Crystal, Space group, System, Method, Remark, Total magnetic moment per atom [μB per atom]
YGdH₂O₄, Pm, -, PBEsol, -, 0.88
FeBiLaScO₆, R3, +0.75% strain applied along the [0001] axis, PBEsol, not the ground state, 0.50
Cu₂AgNi, P3̄m1, -, LDA, doubtful, 0.03
LiFeHfO4, I-4m2, -, PBE+U, -, 0.00